DFT (r2SCAN) run on V8SiGe3 [P422] finished: ρ_calc = 6.589 g cm⁻³, average distance from each atom to its closest neighbor = 2.422 Å, a-axis lattice constant = 5.732 Å, lattice constant c = 5.013 Å, mean distance between the vanadium site and the 5 closest atoms = 2.496 Å
DFT (r2SCAN) run on B5N2P2As [Imm2] finished: ρ_calc = 3.811 g cm⁻³, average distance from each atom to its closest neighbor = 1.813 Å, a-axis lattice constant = 3.003 Å, lattice parameter b = 3.012 Å, lattice constant c = 21.09 Å, mean radius of the first coordination shell around the boron site = 1.818 Å
DFT (r2SCAN) run on Y2AuAg [Fm-3m] finished: ρ_calc = 8.591 g cm⁻³, average distance from each atom to its closest neighbor = 3.117 Å, a-axis lattice constant = 7.199 Å, mean distance between the gold site and the 8 closest atoms = 3.117 Å
DFT (r2SCAN) run on HfSn3O8 [P2] finished: ρ_calc = 7.656 g cm⁻³, average distance from each atom to its closest neighbor = 2.034 Å, a-axis lattice constant = 4.799 Å, lattice parameter b = 5.730 Å, lattice constant c = 5.227 Å, angle between the a and c axes of the conventional cell = 90.76 degrees
DFT (r2SCAN) run on Zn2Pb2BiAsSb2 [P1] finished: ρ_calc = 6.959 g cm⁻³, average distance from each atom to its closest neighbor = 2.614 Å, a-axis lattice constant = 6.298 Å, lattice parameter b = 6.340 Å, lattice constant c = 7.808 Å, mean bond length at the As site for 4-fold coordination = 2.610 Å
hybrid DFT (HSE06) run on PbZn4S2Se3 [R3m] finished: ρ_calc = 5.218 g cm⁻³, average distance from each atom to its closest neighbor = 2.461 Å, a-axis lattice constant = 4.019 Å, lattice constant c = 52.53 Å, mean distance between the lead site and the 4 closest atoms = 2.856 Å
r²SCAN+rVV10 run on Zr3WSSe7 [Pm] finished: ρ_calc = 6.040 g cm⁻³, average distance from each atom to its closest neighbor = 2.599 Å, a-axis lattice constant = 6.226 Å, lattice parameter b = 3.560 Å, lattice constant c = 12.93 Å, angle between the a and c axes of the conventional cell = 90.28 degrees
DFT-PBEsol run on Sr3SnSe4 [Pm-3m] finished: ρ_calc = 4.987 g cm⁻³, average distance from each atom to its closest neighbor = 3.073 Å, a-axis lattice constant = 6.147 Å, mean bond length at the Sn site for 6-fold coordination = 3.073 Å, mean bond length at the Sr site for 6-fold coordination = 3.073 Å
DFT (r2SCAN) run on W2Cu [Fmmm] finished: ρ_calc = 16.29 g cm⁻³, average distance from each atom to its closest neighbor = 2.634 Å, a-axis lattice constant = 3.244 Å, lattice parameter b = 4.228 Å, lattice constant c = 12.82 Å, mean distance between the copper site and the 14 closest atoms = 2.824 Å
DFT (r2SCAN) run on CuIr3 [Cmmm] finished: ρ_calc = 19.34 g cm⁻³, average distance from each atom to its closest neighbor = 2.668 Å, a-axis lattice constant = 5.337 Å, lattice parameter b = 7.685 Å, lattice constant c = 2.680 Å, mean distance between the copper site and the 12 closest atoms = 2.689 Å
DFT (r2SCAN) run on RaInO6I [P312] finished: ρ_calc = 6.186 g cm⁻³, average distance from each atom to its closest neighbor = 2.022 Å, a-axis lattice constant = 5.458 Å, lattice constant c = 5.867 Å, mean distance between the indium site and the 6 closest atoms = 2.169 Å
hybrid DFT (HSE06) run on K4Ca2Cd2BiSb3 [Fmm2] finished: ρ_calc = 4.040 g cm⁻³, average distance from each atom to its closest neighbor = 3.272 Å, a-axis lattice constant = 10.02 Å, lattice parameter b = 10.03 Å, lattice constant c = 16.93 Å, mean bond length at the Sb site for 4-fold coordination = 3.067 Å
r²SCAN+D3(BJ) run on GeAlSbSe [P3m1] finished: ρ_calc = 4.535 g cm⁻³, average distance from each atom to its closest neighbor = 2.490 Å, a-axis lattice constant = 3.933 Å, lattice constant c = 8.209 Å, mean distance between the aluminum site and the 4 closest atoms = 2.472 Å
r²SCAN+rVV10 run on Pb3Bi2Te6 [R-3m] finished: ρ_calc = 7.888 g cm⁻³, average distance from each atom to its closest neighbor = 3.167 Å, a-axis lattice constant = 4.494 Å, lattice constant c = 65.18 Å, mean radius of the first coordination shell around the tellurium site = 3.206 Å
DFT (r2SCAN) run on Lu2SiO5 [I4_1/amd] finished: ρ_calc = 6.849 g cm⁻³, average distance from each atom to its closest neighbor = 1.853 Å, a-axis lattice constant = 5.807 Å, lattice constant c = 13.17 Å, mean distance between the lutetium site and the 6 closest atoms = 2.219 Å [expt.: Lu2SiO5 (C2/c): density 7.4 g/cm³]
hybrid DFT (HSE06) run on PbZn3TeSe2S [Pm] finished: ρ_calc = 5.650 g cm⁻³, average distance from each atom to its closest neighbor = 2.496 Å, a-axis lattice constant = 6.117 Å, lattice parameter b = 4.142 Å, lattice constant c = 8.429 Å, angle between the a and c axes of the conventional cell = 97.25 degrees